{"compound": "Sc3Co6CdIn2", "space_group": "C2/m", "method": "rev-vdW-DF2", "D(E) averaged from about 0.4 eV below to about 0.4 eV above EF [states/eV per atom]": 0.857}
{"compound": "SrMgSF2", "space_group": "P4mm", "method": "DFT (r2SCAN)", "remark": "doubtful", "hole effective mass (harmonic mean over directions) [m_e]": 0.891}